We ran PBEsol+SOC on tetragonal SnP and found that its ħΩ_p is 7.5 eV, its rms electron speed at EF is 1.34 ×10⁶ m/s, its DOS at EF summed over both spin channels is 0.26 per eV per atom, its electron–phonon coupling constant λ is 0.36, its λtr is 0.39 and its phonon energy at which the cumulative transport electron-phonon coupling reaches half its total is 26 meV.

When Pd₂LaSi₂ in I4/mmm, no. 139 is calculated with r²SCAN, the ħω_p,a is 4.6 eV and the plasma frequency ωp along c is 6.3 eV.